First-principles data

formula; symmetry; system; functional; remark; result
SiSe₂ (silicon(IV) selenide); P3̄m1; -; HISS; doubtful: it includes the strain energy of another functional's geometry; total energy with respect to the C2221 structure 37.89 meV/atom
Cu2ZnSiSe4; Pmn21; +2% biaxial strain in the (010) plane, other dimensions held; DFT (PBEsol); -; "energy relative to the unstrained structure 8.253 meV/atom; average in-plane stress (tensile positive) 3.114 GPa"
SrMg₆Al₂; P4/mmm; +0.75% equibiaxial strain in (001); TM; -; "near-Fermi-level density of states (DOS, window half-width ≈ 0.2 eV) 0.384 states/eV per atom; energy relative to the unstrained structure 0.493 meV/atom; average in-plane stress (tensile positive) 0.419 GPa"
Ba₂PtFeZn₆; Fm3̄m; pressurized to 2 GPa; DFT (r2SCAN); -; computed band-gap energy 0.00 eV